Simulation summary

## HfTiGeSi3 (space group C2)
SCAN results
average DOS within approximately ±0.4 eV of the Fermi level: 0.321 states/eV per atom

## Nb1 W4 (space group R-3m, No. 166)
DFT (LDA) results
average DOS within approximately ±0.4 eV of the Fermi level: 0.427 states/eV per atom

## B1 C5 Li1 (space group Amm2, No. 38), neutral nitrogen interstitial, 28 atoms/cell
DFT-PBE results
average DOS within approximately ±0.4 eV of the Fermi level: 0.109 states/eV per atom

## nickel disilicide (space group Fm-3m, No. 225), neutral silicon self-interstitial, 24 atoms/cell
DFT (LDA) results
average DOS within approximately ±0.4 eV of the Fermi level: 0.329 states/eV per atom

## C1 N1 Ti1 V1 (space group R3m, No. 160), neutral hydrogen interstitial, 28 atoms/cell
r2SCAN+rVV10 results
average DOS within approximately ±0.4 eV of the Fermi level: 0.414 states/eV per atom

## distrontium cuprate (space group Immm, No. 71), neutral vacant strontium site, 30 atoms/cell
DFT-PBE results
remark: doubtful: the average over energy may be far from the value at the Fermi level itself, and can even change the other way
average DOS within approximately ±0.4 eV of the Fermi level: 0.182 states/eV per atom

## C1 N2 Ti3 (space group P-3m1, No. 164)
DFT (LDA) results
average DOS within approximately ±0.4 eV of the Fermi level: 0.372 states/eV per atom

## Ir1 Nb1 Si1 (space group Pnma, No. 62)
DFT-PBEsol results
average DOS within approximately ±0.4 eV of the Fermi level: 0.391 states/eV per atom

## Mo1 Nb1 S8 W2 (space group P3m1, No. 156), substitutional indium on the tungsten site (site 1 of 2), 1 in every 6 substituted
vdW-DF-C09 results
average DOS within approximately ±0.4 eV of the Fermi level: 0.289 states/eV per atom

## FeSi-type PtAl, substitutional zinc on the aluminum site, 1 in every 16 substituted
DFT-PBE results
remark: doubtful
average DOS within approximately ±0.4 eV of the Fermi level: 0.244 states/eV per atom

## ordered TaW₀.₅Mo₀.₅Al₆ (space group Pmmm, No. 47), neutral oxygen interstitial, 32 atoms/cell
DFT-PBEsol results
remark: doubtful
average DOS within approximately ±0.4 eV of the Fermi level: 0.365 states/eV per atom

## C2 Nb1 Si1 (space group P3m1, No. 156), substitutional tantalum on the niobium site (site 2 of 2), 1 in every 8 substituted
DFT-r2SCAN results
average DOS within approximately ±0.4 eV of the Fermi level: 0.243 states/eV per atom

## Bi1 F1 In2 (space group P4/nmm, No. 129), substitutional selenium on the bismuth site, dopant: Se, 25%
PBE+D3(BJ) results
remark: doubtful
average DOS within approximately ±0.4 eV of the Fermi level: 0.270 states/eV per atom

## ordered Ta₀.₅Nb₀.₅C (space group P-6m2, No. 187), substitutional antimony on the niobium site, 1 in every 8 substituted
r2SCAN+SOC results
remark: doubtful
average DOS within approximately ±0.4 eV of the Fermi level: 0.321 states/eV per atom

## Mo1 Re1 S2 Te2 (space group Imm2, No. 44), substitutional arsenic on the tellurium site (next to 2 Mo and 1 Re), dopant: As, 25%
DFT-PBE results
average DOS within approximately ±0.4 eV of the Fermi level: 0.313 states/eV per atom

## C3 N1 Ti4 (space group Pm-3m, No. 221), substitutional zirconium on the titanium site (next to 4 C and 2 N), 1 in every 16 substituted
DFT (LDA) results
average DOS within approximately ±0.4 eV of the Fermi level: 0.239 states/eV per atom

## Ag1 Au4 Y1 (space group F-43m, No. 216)
DFT (LDA) results
average DOS within approximately ±0.4 eV of the Fermi level: 0.478 states/eV per atom

## LaAuAl3 (space group I4mm), neutral N interstitial, 25-atom cell
DFT-PBE results
average DOS within approximately ±0.4 eV of the Fermi level: 0.333 states/eV per atom

## covellite copper monosulfide (space group P6₃/mmc, No. 194)
PBE+D4 results
average DOS within approximately ±0.4 eV of the Fermi level: 0.330 states/eV per atom

## ordered Pt₅InAs₀.₅P₀.₅ (space group Pmmm, No. 47), substitutional gallium on the platinum site (site 5 of 5), dopant: Ga, 5%
TPSS results
average DOS within approximately ±0.4 eV of the Fermi level: 0.313 states/eV per atom

## Cd1 Cu3 S4 (space group P3m1, No. 156), neutral vacant sulfur site (site 4 of 4), 32 atoms/cell
DFT (LDA) results
average DOS within approximately ±0.4 eV of the Fermi level: 0.543 states/eV per atom

## Mn1 S8 Ta4 (space group P6₃/mmc, No. 194)
WC results
remark: doubtful
average DOS within approximately ±0.4 eV of the Fermi level: 0.359 states/eV per atom
spin polarization ratio near the Fermi energy: 25.30 %

## Ca1 Pt5 (space group P6/mmm, No. 191)
DFT-PBE results
average DOS within approximately ±0.4 eV of the Fermi level: 0.662 states/eV per atom

## ScTaPt2Ga2 (space group Pmc21)
DFT-PBEsol results
average DOS within approximately ±0.4 eV of the Fermi level: 0.627 states/eV per atom